Relaxed structures from a DFT study of Si on C's site near the interface of SiO2 on the polar faces of 4H-SiC (model 3)

They can include metastable forms and reference structures, such as a clean host or a free molecule. Learned potentials proposed many of the starting structures, and made any amorphous part.

A periodic cell (C90H8O62Si120, charge +1, net moment 1 μB), relaxed in r2SCAN:
280
Lattice="11.0972 0 0 -0.4268 11.089 0 -0.2774 0.1456 26.3739" pbc="T T T"
Si 8.107 0.796 0.36
C 7.123 3.822 0.612
C 4.121 4.523 0.615
C 3.297 7.491 0.559
C 5.495 9.651 0.595
C 0.162 0.044 0.743
C 4.966 1.568 0.69
C 10.222 3.081 0.718
C 1.197 5.26 0.742
C 6.335 6.748 0.726
C 1.979 2.217 0.775
C 9.336 5.953 0.763
C 0.373 8.183 0.78
C 8.585 8.918 0.813
C 2.48 10.416 0.824
Si 10.018 1.328 1.295
Si 6.627 2.151 1.298
Si 3.705 2.792 1.262
Si 8.876 4.243 1.287
Si 5.855 5.033 1.277
Si 2.887 5.772 1.273
Si 8.072 7.176 1.32
Si 5.017 7.957 1.254
Si 4.224 10.911 1.272
Si 0.781 3.556 1.351
Si -0.076 6.47 1.359
Si 2.065 8.67 1.358
Si 10.279 9.451 1.407
Si 7.169 10.011 1.365
Si 1.712 0.552 1.626
C 9.785 1.296 3.2
C 6.744 2.048 3.187
C 3.746 2.785 3.176
C 0.782 3.522 3.235
C 8.877 4.247 3.184
C 5.884 5.001 3.169
C 2.91 5.754 3.177
C -0.072 6.475 3.24
C 8.046 7.223 3.208
C 5.037 7.963 3.162
C 2.071 8.682 3.245
C 7.191 10.157 3.231
C 4.203 10.904 3.182
C 10.215 9.44 3.275
C 1.657 0.557 3.41
Si 6.332 0.311 3.827
Si 8.47 2.524 3.811
Si 5.458 3.283 3.824
Si 2.487 4.027 3.84
Si 7.603 5.485 3.822
Si 4.61 6.238 3.818
Si 6.749 8.43 3.844
Si 3.774 9.184 3.849
Si 3.382 1.066 3.891
Si 0.36 1.813 3.918
Si 10.588 4.752 3.852
Si 1.635 6.963 3.868
Si 9.753 7.709 3.87
Si 0.803 9.9 3.944
Si 8.913 10.663 3.852
C 6.331 0.307 5.723
C 8.465 2.522 5.715
C 5.469 3.274 5.717
C 2.49 4.017 5.736
C 10.595 4.752 5.745
C 7.604 5.485 5.719
C 4.614 6.233 5.716
C 6.747 8.434 5.734
C 3.769 9.186 5.745
C 8.896 10.659 5.746
C 3.362 1.059 5.772
C 0.355 1.801 5.789
C 1.636 6.965 5.758
C 9.744 7.707 5.76
C 0.79 9.914 5.813
Si 6.753 2.034 6.341
Si 8.888 4.253 6.349
Si 5.893 5 6.346
Si 1.642 0.564 6.408
Si 9.74 1.296 6.375
Si 3.769 2.789 6.372
Si 0.784 3.53 6.388
Si 2.915 5.738 6.375
Si -0.071 6.477 6.385
Si 8.034 7.209 6.364
Si 5.04 7.948 6.369
Si 2.069 8.682 6.408
Si 10.17 9.427 6.405
Si 7.184 10.159 6.361
Si 4.204 10.905 6.379
C 6.746 2.028 8.225
C 8.894 4.256 8.232
C 5.887 4.997 8.232
C 8.037 7.211 8.247
C 7.181 10.149 8.249
C 1.631 0.564 8.298
C 9.74 1.289 8.252
C 3.759 2.783 8.251
C 0.785 3.525 8.274
C 2.908 5.736 8.264
C -0.067 6.485 8.275
C 5.034 7.943 8.257
C 2.061 8.685 8.296
C 10.168 9.43 8.296
C 4.189 10.901 8.26
Si 7.178 3.762 8.833
Si -0.085 0.067 8.929
Si 8.032 0.791 8.859
Si 5.029 1.546 8.871
Si 2.064 2.293 8.92
Si 10.169 3.012 8.873
Si 4.177 4.5 8.889
Si 1.204 5.25 8.913
Si 9.322 5.988 8.879
Si 6.331 6.722 8.869
Si 3.331 7.449 8.924
Si 0.352 8.206 8.943
Si 8.466 8.925 8.917
Si 5.47 9.666 8.884
Si 2.483 10.411 8.917
C 8.022 0.777 10.734
C 7.179 3.762 10.698
C 6.336 6.723 10.748
C -0.095 0.073 10.841
C 5.014 1.542 10.756
C 2.065 2.297 10.828
C 10.167 3.001 10.753
C 4.165 4.498 10.784
C 1.195 5.251 10.813
C 9.336 5.991 10.765
C 3.318 7.442 10.834
C 8.473 8.913 10.833
C 5.463 9.657 10.771
C 2.474 10.414 10.811
C 0.354 8.219 10.866
Si 6.741 2.029 11.286
Si 8.897 4.254 11.31
Si 5.893 4.994 11.312
Si 1.625 0.567 11.44
Si 9.685 1.301 11.427
Si 0.759 3.524 11.412
Si 8.042 7.167 11.438
Si 5.042 7.926 11.396
Si 7.173 10.146 11.39
Si 4.19 10.899 11.392
Si 3.78 2.787 11.469
Si 2.89 5.712 11.477
Si -0.069 6.487 11.464
Si 2.067 8.705 11.493
Si 10.166 9.446 11.516
C 6.733 2.007 13.098
C 8.92 4.264 13.133
C 5.872 4.997 13.131
C 1.623 0.598 13.325
C 0.727 3.528 13.294
C 5.043 7.89 13.274
C 7.156 10.121 13.269
C 4.204 10.892 13.276
C 9.63 1.31 13.357
C 2.879 5.689 13.442
C -0.049 6.496 13.386
C 8.043 7.121 13.368
C 2.094 8.732 13.432
C 3.809 2.79 13.455
C 10.166 9.471 13.484
Si 6.335 0.343 13.771
Si 0.257 1.804 13.843
Si 3.376 1.032 13.922
Si 8.301 2.664 13.863
Si 5.664 3.31 13.896
Si 10.529 4.766 13.881
Si 7.553 5.277 13.885
Si 4.646 6.147 13.871
Si 6.755 8.362 13.85
Si 2.406 3.926 14.044
Si 1.66 7.006 14.037
Si 9.73 7.693 14.021
Si 3.866 9.17 13.965
Si 8.792 10.675 14.005
Si 0.817 10.002 14.067
C 7.181 3.739 15.116
O 6.437 0.557 15.393
O 3.436 0.842 15.549
O 0.116 1.871 15.459
O 10.223 4.817 15.515
O 4.853 5.93 15.49
H 9.717 7.658 15.505
O 6.713 8.262 15.48
O 4.225 9.147 15.605
O 8.461 10.705 15.649
O 2.07 3.651 15.684
O 1.762 7.208 15.681
O 1.013 10.25 15.718
H 7.187 3.737 16.202
Si 7.097 11.098 16.449
Si 1.038 2.655 16.521
Si 5.547 8.743 16.496
Si 2.399 0.172 16.591
Si 10.516 4.864 17.096
Si 4.686 6.05 17.081
Si 1.838 6.765 17.232
O 1.725 1.456 17.348
O 6.293 9.951 17.293
O 7.852 1.198 17.491
O 0.027 3.426 17.525
O 0.557 5.888 17.514
O 3.152 5.884 17.505
O 5.202 7.531 17.513
O 5.458 4.861 17.848
O 2.694 10.525 17.828
O 9.305 5.42 18.027
O 1.794 7.851 18.437
Si 7.502 1.651 18.965
O 6.939 3.147 19.072
Si 5.64 4.102 19.253
Si 9.576 6.207 19.439
Si 2.497 10.515 19.428
O 10.47 7.576 19.452
O 6.482 0.637 19.741
O 4.386 3.17 19.696
Si 0.857 8.194 19.723
O 8.86 1.548 19.845
O 1.071 9.816 19.833
O 8.111 6.641 19.942
O 3.745 9.604 19.948
O 2.999 0.913 20.101
O 10.294 5.095 20.407
O 5.93 5.193 20.41
O 5.822 7.858 20.399
Si 6.724 6.564 20.744
Si 3.755 2.162 20.803
Si 4.699 8.849 20.999
O 1.306 7.631 21.189
Si 6.13 0.496 21.298
Si 9.04 1.613 21.413
O 4.964 1.509 21.707
O 2.841 2.989 21.835
O 5.508 10.066 21.753
O 10.137 0.555 21.889
O 9.312 3.089 21.914
Si 10.25 4.426 21.87
O 3.797 7.994 22.008
O 2.658 5.634 22.085
O 7.505 1.086 22.179
O 7.085 6.536 22.325
Si 2.409 7.222 22.299
O 0.584 4.051 22.484
Si 2.186 4.207 22.674
O 9.506 5.446 22.843
O 8.936 9.567 23.248
Si 8.155 6.059 23.423
Si 9.634 11.008 23.372
O 2.011 7.576 23.864
Si 7.404 1.103 24.007
O -0.052 11.147 24.096
O 8.978 0.813 24.204
O 7.193 2.625 24.321
O 2.587 4.203 24.254
O 8.696 7.282 24.302
O 5.743 11.202 24.34
Si 8.172 8.766 24.438
O 7.481 5.118 24.507
O 6.564 8.802 24.472
O 5.132 3.965 24.624
O 4.014 9.053 24.601
O 4.08 6.356 24.724
Si 3.194 7.703 25.03
Si 6.656 3.915 25.147
Si 3.842 4.792 25.127
Si 5.381 9.742 25.101
Si 0.918 0.429 25.576
O 1.424 2.005 25.72
O 8.676 9.422 25.806
O 1.834 10.574 25.76
H 4.703 1.708 25.966
H 9.991 3.218 25.995
H 0.863 5.383 26.019
H 9.099 6.128 26.048
H 6.084 6.872 26.004
H 0.089 8.34 26.057

A periodic cell (C90H8O62Si120), relaxed in r2SCAN:
280
Lattice="11.0972 0 0 -0.4268 11.089 0 -0.2774 0.1456 26.3739" pbc="T T T"
Si 8.164 0.767 0.631
C 7.125 3.782 0.591
C 4.117 4.499 0.607
C 3.294 7.471 0.557
C 5.492 9.625 0.613
C 4.951 1.548 0.689
C 0.108 0.042 0.838
C 1.949 2.202 0.802
C 10.208 3.034 0.802
C 1.184 5.234 0.766
C 9.321 5.916 0.784
C 6.33 6.716 0.752
C 0.35 8.163 0.802
C 2.424 10.408 0.775
C 8.574 8.849 0.855
Si 4.197 10.884 1.238
Si 6.603 2.142 1.311
Si 3.687 2.77 1.255
Si 8.86 4.205 1.306
Si 5.856 4.995 1.264
Si 2.884 5.751 1.265
Si 5.013 7.934 1.26
Si 2.049 8.655 1.337
Si 0.767 3.536 1.395
Si -0.092 6.447 1.371
Si 8.059 7.13 1.363
Si 10.253 9.43 1.443
Si 7.154 9.936 1.419
Si 10.035 1.326 1.525
Si 1.693 0.529 1.641
C 6.739 2.023 3.211
C 3.739 2.765 3.184
C 8.866 4.223 3.215
C 5.88 4.971 3.175
C 2.906 5.736 3.181
C 8.036 7.191 3.248
C 5.032 7.941 3.178
C 2.063 8.668 3.242
C 4.188 10.881 3.174
C 0.777 3.507 3.28
C -0.083 6.454 3.259
C 10.203 9.419 3.315
C 7.188 10.123 3.283
C 1.656 0.541 3.436
C 9.811 1.291 3.369
Si 6.32 0.285 3.834
Si 5.451 3.259 3.835
Si 7.592 5.457 3.845
Si 4.606 6.215 3.82
Si 3.764 9.164 3.848
Si 3.379 1.044 3.898
Si 8.46 2.509 3.865
Si 2.485 4.013 3.854
Si 10.579 4.733 3.878
Si 1.629 6.947 3.868
Si 9.744 7.687 3.895
Si 6.74 8.402 3.876
Si 8.909 10.639 3.911
Si 0.382 1.803 3.994
Si 0.797 9.884 3.958
C 6.322 0.287 5.739
C 5.46 3.256 5.734
C 7.594 5.464 5.744
C 4.607 6.213 5.726
C 3.359 1.042 5.786
C 8.452 2.509 5.76
C 2.486 4.003 5.755
C 10.586 4.734 5.774
C 1.628 6.949 5.766
C 9.736 7.687 5.786
C 6.737 8.41 5.764
C 3.76 9.168 5.753
C 0.784 9.898 5.834
C 8.888 10.636 5.795
C 0.367 1.789 5.85
Si 1.645 0.546 6.435
Si 9.737 1.28 6.404
Si 6.739 2.016 6.361
Si 3.762 2.772 6.385
Si 0.783 3.52 6.417
Si 8.878 4.238 6.377
Si 5.882 4.981 6.36
Si 2.908 5.723 6.384
Si -0.078 6.46 6.401
Si 8.025 7.188 6.384
Si 5.029 7.929 6.38
Si 2.062 8.665 6.418
Si 10.165 9.406 6.43
Si 7.173 10.139 6.383
Si 4.196 10.887 6.389
C 6.732 2.013 8.244
C 5.875 4.982 8.247
C 1.625 0.547 8.322
C 9.731 1.276 8.278
C 3.748 2.769 8.266
C 0.778 3.516 8.301
C 8.885 4.244 8.257
C 2.898 5.723 8.277
C -0.075 6.471 8.293
C 8.028 7.195 8.267
C 5.022 7.927 8.27
C 2.051 8.669 8.309
C 10.162 9.414 8.318
C 7.169 10.134 8.27
C 4.178 10.885 8.273
Si 7.167 3.748 8.848
Si -0.094 0.052 8.946
Si 8.021 0.777 8.874
Si 5.016 1.531 8.883
Si 2.055 2.28 8.937
Si 10.16 3.001 8.893
Si 4.165 4.487 8.901
Si 1.196 5.24 8.931
Si 9.314 5.975 8.898
Si 6.321 6.707 8.881
Si 3.32 7.434 8.936
Si 8.457 8.909 8.931
Si 5.457 9.65 8.894
Si 2.473 10.394 8.93
Si 0.344 8.191 8.959
C 8.009 0.767 10.746
C 7.167 3.752 10.712
C 5 1.531 10.766
C 2.052 2.287 10.843
C 10.156 2.991 10.771
C 4.152 4.488 10.795
C 1.184 5.242 10.83
C 9.326 5.98 10.783
C 6.324 6.712 10.76
C 3.305 7.431 10.846
C 8.463 8.9 10.843
C 5.448 9.645 10.777
C 2.458 10.401 10.821
C -0.108 0.062 10.855
C 0.343 8.207 10.88
Si 6.728 2.019 11.294
Si 8.886 4.244 11.326
Si 5.88 4.983 11.322
Si 9.672 1.291 11.438
Si 0.747 3.515 11.427
Si 5.029 7.917 11.403
Si 7.161 10.133 11.391
Si 4.171 10.886 11.393
Si 1.611 0.557 11.451
Si 3.767 2.777 11.48
Si 2.878 5.702 11.49
Si -0.08 6.478 11.48
Si 8.03 7.156 11.45
Si 2.055 8.694 11.505
Si 10.154 9.434 11.526
C 6.718 1.998 13.104
C 8.907 4.256 13.149
C 5.858 4.989 13.139
C 1.605 0.592 13.333
C 0.712 3.522 13.307
C 5.029 7.885 13.277
C 7.141 10.11 13.261
C 4.18 10.881 13.268
C 9.615 1.303 13.362
C -0.062 6.491 13.4
C 8.029 7.112 13.38
C 2.079 8.725 13.441
C 3.794 2.784 13.462
C 2.867 5.682 13.451
C 10.152 9.463 13.49
Si 6.311 0.325 13.749
Si 3.36 1.026 13.922
Si 0.24 1.8 13.854
Si 8.285 2.655 13.873
Si 5.649 3.301 13.905
Si 10.516 4.763 13.9
Si 7.538 5.267 13.897
Si 4.633 6.145 13.874
Si 6.74 8.356 13.855
Si 9.716 7.686 14.032
Si 3.852 9.165 13.972
Si 8.774 10.667 14.001
Si 2.391 3.92 14.056
Si 1.649 7 14.05
Si 0.801 9.996 14.075
C 7.164 3.73 15.123
O 6.373 0.502 15.364
O 3.415 0.846 15.545
O 0.084 1.881 15.467
O 10.214 4.832 15.532
O 4.847 5.952 15.487
H 9.703 7.656 15.516
O 6.7 8.267 15.482
O 4.215 9.148 15.607
O 8.434 10.698 15.634
O 2.05 3.649 15.693
O 1.762 7.205 15.689
O 0.993 10.251 15.721
H 7.171 3.726 16.208
Si 7.063 11.11 16.417
Si 1.009 2.66 16.532
Si 5.54 8.758 16.503
Si 2.381 0.176 16.591
Si 10.51 4.89 17.117
Si 4.695 6.064 17.08
Si 1.852 6.772 17.245
O 7.782 1.304 17.331
O 1.697 1.455 17.344
O 6.296 9.963 17.291
O 0.003 3.439 17.534
O 0.578 5.887 17.527
O 3.164 5.886 17.508
O 5.197 7.548 17.517
O 5.498 4.878 17.802
O 2.7 10.535 17.807
O 9.31 5.493 18.028
O 1.817 7.872 18.43
Si 7.507 1.688 18.846
O 7.005 3.207 19.038
Si 5.686 4.13 19.217
Si 9.598 6.302 19.434
O 10.486 7.675 19.418
Si 2.519 10.566 19.413
O 6.406 0.702 19.537
O 8.936 1.495 19.58
O 4.414 3.215 19.63
Si 0.886 8.242 19.72
O 1.101 9.858 19.822
O 3.77 9.665 19.924
O 2.982 0.983 20.029
O 8.137 6.713 19.958
O 5.952 5.243 20.353
O 10.383 5.241 20.388
O 5.832 7.901 20.386
Si 3.772 2.21 20.741
Si 6.732 6.608 20.733
Si 4.751 8.945 20.981
Si 6.194 0.607 21.145
Si 9.069 1.583 21.169
O 1.354 7.658 21.171
O 4.963 1.528 21.612
O 9.549 3.032 21.607
O 5.599 10.171 21.65
O 10.061 0.472 21.771
O 7.541 1.29 21.775
O 2.86 3.057 21.764
Si 10.305 4.436 21.781
O 3.834 8.116 22.008
O 2.781 5.698 22.058
O 7.05 6.53 22.317
Si 2.479 7.278 22.276
O 0.642 4.207 22.458
Si 2.246 4.279 22.626
O 9.39 5.271 22.784
O 8.86 9.586 23.299
Si 9.284 11.154 23.313
Si 8.123 6.006 23.396
O 2.073 7.58 23.85
O -0.018 0.29 24.183
Si 7.728 1.014 24.152
O 7.261 2.568 24.218
O 2.627 4.229 24.212
O 8.751 7.231 24.214
O 5.921 11.171 24.416
O 7.428 5.12 24.519
O 6.57 8.684 24.548
Si 8.181 8.697 24.454
O 5.144 3.889 24.63
O 4.044 9.072 24.631
O 4.138 6.346 24.74
Si 3.245 7.699 25.024
Si 6.696 3.814 25.084
Si 3.883 4.772 25.111
Si 5.446 9.742 25.104
O 8.562 0.879 25.529
Si 0.723 0.489 25.598
O 1.664 10.617 25.733
O 1.315 2.042 25.763
O 8.708 9.268 25.854
H 4.709 1.702 25.966
H 0.84 5.335 26.043
H 6.104 6.851 26.032
H 9.971 3.073 26.086
H 9.061 6.103 26.067
H 0.045 8.331 26.08

A periodic cell (C90H8O62Si120), relaxed in r2SCAN:
280
Lattice="11.0972 0 0 -0.4268 11.089 0 -0.2774 0.1456 26.3739" pbc="T T T"
Si 8.095 0.789 0.468
C 7.11 3.804 0.628
C 4.107 4.515 0.623
C 3.285 7.483 0.568
C 5.49 9.634 0.612
C 4.962 1.56 0.711
C 10.207 3.071 0.738
C 6.321 6.733 0.744
C 0.141 0.038 0.753
C 1.963 2.207 0.778
C 1.184 5.251 0.752
C 9.32 5.944 0.773
C 0.359 8.175 0.788
C 8.568 8.902 0.818
C 2.463 10.409 0.822
Si 10.011 1.324 1.339
Si 3.693 2.782 1.263
Si 8.857 4.232 1.295
Si 5.845 5.016 1.283
Si 2.876 5.765 1.276
Si 8.055 7.166 1.33
Si 5.007 7.947 1.263
Si 4.215 10.896 1.268
Si 6.615 2.145 1.354
Si 0.768 3.547 1.357
Si -0.091 6.462 1.363
Si 2.052 8.663 1.358
Si 10.26 9.444 1.406
Si 7.152 9.99 1.398
Si 1.697 0.542 1.623
C 9.781 1.292 3.236
C 6.721 2.049 3.233
C 3.732 2.779 3.186
C 0.769 3.515 3.246
C 8.863 4.239 3.198
C 5.869 4.992 3.184
C 2.897 5.747 3.186
C -0.086 6.467 3.248
C 8.032 7.214 3.222
C 5.024 7.954 3.178
C 4.19 10.896 3.19
C 2.058 8.676 3.251
C 10.2 9.433 3.282
C 7.178 10.141 3.262
C 1.644 0.551 3.415
Si 6.318 0.303 3.841
Si 8.456 2.518 3.832
Si 5.441 3.279 3.845
Si 2.474 4.02 3.846
Si 7.589 5.476 3.831
Si 4.597 6.231 3.825
Si 3.369 1.058 3.893
Si 0.351 1.807 3.933
Si 10.575 4.745 3.858
Si 1.622 6.957 3.871
Si 9.739 7.702 3.875
Si 6.735 8.42 3.861
Si 3.761 9.177 3.853
Si 0.789 9.894 3.945
Si 8.901 10.655 3.867
C 6.317 0.299 5.739
C 8.453 2.517 5.734
C 5.451 3.271 5.737
C 2.476 4.012 5.745
C 7.59 5.478 5.731
C 4.6 6.226 5.727
C 3.349 1.053 5.779
C 0.347 1.796 5.804
C 10.582 4.746 5.755
C 1.623 6.96 5.764
C 9.731 7.701 5.768
C 6.733 8.424 5.751
C 3.755 9.18 5.753
C 0.778 9.908 5.819
C 8.884 10.652 5.762
Si 1.631 0.558 6.415
Si 9.73 1.29 6.385
Si 6.738 2.029 6.351
Si 3.754 2.783 6.381
Si 0.772 3.525 6.396
Si 8.876 4.247 6.359
Si 5.878 4.995 6.357
Si 2.901 5.732 6.38
Si -0.084 6.471 6.39
Si 8.021 7.201 6.372
Si 5.026 7.941 6.376
Si 2.056 8.676 6.412
Si 10.158 9.421 6.412
Si 7.171 10.151 6.37
Si 4.189 10.899 6.385
C 6.733 2.024 8.234
C 8.882 4.252 8.242
C 5.874 4.993 8.242
C 1.619 0.559 8.305
C 9.728 1.285 8.261
C 3.744 2.778 8.26
C 0.772 3.521 8.283
C 2.895 5.731 8.272
C -0.079 6.48 8.282
C 8.026 7.205 8.256
C 5.02 7.938 8.265
C 2.048 8.68 8.301
C 10.157 9.424 8.303
C 7.169 10.144 8.258
C 4.175 10.896 8.268
Si 7.166 3.758 8.841
Si 11 0.062 8.934
Si 8.02 0.786 8.865
Si 5.015 1.541 8.876
Si 2.051 2.288 8.927
Si 10.156 3.008 8.881
Si 4.164 4.496 8.895
Si 1.192 5.246 8.92
Si 9.311 5.983 8.887
Si 6.319 6.718 8.876
Si 3.318 7.444 8.929
Si 0.341 8.201 8.949
Si 8.455 8.919 8.922
Si 5.456 9.661 8.888
Si 2.469 10.406 8.922
C 8.01 0.774 10.737
C 7.168 3.76 10.705
C -0.108 0.069 10.845
C 5.001 1.539 10.76
C 2.051 2.294 10.835
C 10.155 2.998 10.76
C 4.153 4.495 10.789
C 1.184 5.248 10.82
C 9.325 5.987 10.773
C 6.325 6.72 10.754
C 3.306 7.438 10.839
C 8.463 8.908 10.835
C 5.449 9.653 10.772
C 2.459 10.41 10.814
C 0.343 8.214 10.87
Si 6.729 2.026 11.288
Si 8.887 4.251 11.319
Si 5.881 4.99 11.316
Si 1.612 0.564 11.445
Si 9.673 1.297 11.431
Si 0.746 3.522 11.42
Si 8.031 7.163 11.443
Si 5.03 7.924 11.399
Si 7.162 10.141 11.387
Si 4.174 10.894 11.391
Si 3.768 2.784 11.474
Si 2.879 5.708 11.484
Si -0.08 6.484 11.472
Si 2.055 8.702 11.499
Si 10.155 9.442 11.519
C 6.721 2.004 13.098
C 8.911 4.262 13.142
C 5.862 4.994 13.133
C 1.609 0.597 13.328
C 0.714 3.527 13.3
C 5.032 7.889 13.273
C 7.144 10.116 13.258
C 4.187 10.888 13.269
C 9.618 1.308 13.356
C 2.87 5.686 13.445
C -0.058 6.496 13.393
C 8.033 7.118 13.372
C 2.083 8.73 13.436
C 3.797 2.789 13.456
C 10.157 9.468 13.483
Si 6.319 0.334 13.755
Si 0.243 1.804 13.848
Si 6.744 8.36 13.85
Si 3.364 1.031 13.92
Si 8.289 2.66 13.867
Si 5.653 3.306 13.899
Si 10.518 4.768 13.896
Si 7.541 5.273 13.892
Si 4.638 6.146 13.875
Si 1.654 7.005 14.045
Si 9.719 7.692 14.025
Si 3.856 9.169 13.97
Si 8.779 10.67 13.998
Si 2.393 3.924 14.05
Si 0.807 10.002 14.072
C 7.169 3.734 15.118
O 6.402 0.526 15.371
O 3.422 0.85 15.544
O 0.092 1.879 15.462
O 10.217 4.835 15.528
O 4.856 5.939 15.488
H 9.706 7.662 15.509
O 6.705 8.263 15.476
O 4.221 9.15 15.604
O 8.445 10.691 15.63
O 2.053 3.65 15.686
O 1.773 7.205 15.684
O 1.006 10.254 15.72
H 7.176 3.726 16.203
Si 7.083 11.109 16.428
Si 1.015 2.66 16.528
Si 5.547 8.754 16.5
Si 2.392 0.179 16.595
Si 10.517 4.888 17.114
Si 4.709 6.052 17.085
Si 1.864 6.766 17.239
O 1.705 1.458 17.344
O 6.3 9.959 17.284
O 7.835 1.269 17.375
O 0.008 3.437 17.528
O 0.589 5.882 17.518
O 3.175 5.878 17.503
O 5.207 7.541 17.511
O 5.511 4.872 17.822
O 2.711 10.544 17.816
O 9.323 5.484 18.036
O 1.827 7.868 18.423
Si 7.564 1.663 18.893
O 7.037 3.182 19.036
Si 5.721 4.105 19.228
Si 9.601 6.292 19.442
O 10.502 7.658 19.419
Si 2.546 10.552 19.425
O 6.472 0.675 19.591
O 8.991 1.501 19.64
O 4.452 3.191 19.65
Si 0.9 8.232 19.716
O 1.122 9.847 19.829
O 8.138 6.732 19.939
O 3.783 9.621 19.913
O 3.041 0.954 20.075
O 5.998 5.208 20.374
O 10.344 5.228 20.424
O 5.821 7.859 20.405
Si 6.753 6.589 20.74
Si 3.841 2.185 20.779
Si 4.75 8.917 20.992
Si 6.271 0.566 21.206
Si 9.114 1.552 21.24
O 1.354 7.638 21.168
O 5.049 1.526 21.643
O 9.518 3.028 21.682
O 5.593 10.129 21.672
O 10.206 0.49 21.788
O 7.643 1.148 21.843
O 2.925 3.036 21.804
Si 10.301 4.418 21.819
O 3.822 8.102 22.023
O 2.779 5.683 22.074
O 7.111 6.523 22.318
Si 2.469 7.263 22.284
O 0.663 4.155 22.431
Si 2.26 4.255 22.633
O 9.455 5.284 22.867
O 8.923 9.57 23.248
Si 9.604 11.032 23.295
Si 8.16 6.02 23.427
O 2.036 7.578 23.852
O 8.982 0.878 24.067
O -0.09 11.143 24.084
O 2.598 4.231 24.233
O 7.175 2.61 24.314
O 8.746 7.265 24.255
Si 8.179 8.742 24.42
O 5.794 11.165 24.381
O 7.434 5.155 24.549
O 6.566 8.728 24.501
O 5.121 3.955 24.642
O 4.017 9.056 24.628
Si 7.498 1.081 24.672
O 4.098 6.362 24.75
Si 3.202 7.704 25.032
Si 6.655 3.891 25.139
Si 3.843 4.795 25.128
Si 5.406 9.727 25.101
Si 0.876 0.425 25.557
O 1.397 2 25.726
O 8.661 9.391 25.811
O 1.798 10.572 25.765
H 4.723 1.71 25.988
H 9.969 3.187 26.015
H 0.851 5.372 26.028
H 6.075 6.86 26.024
H 9.075 6.122 26.058
H 0.074 8.333 26.064
